Calculations on one F atom captured by the Ti monovacancy in hexagonal pentatitanium trisilicide in P6_3/mcm, no. 193 (lowest in energy of the symmetry-distinct Ti sites, F–Ti coordination number 5) with r²SCAN yield a closest F-Ti contact of 2.20 Å, a F distance to the closest unrelaxed Ti site (occupied sites only) of 2.15 Å and a shortest F–V_Ti distance of 2.4 Å.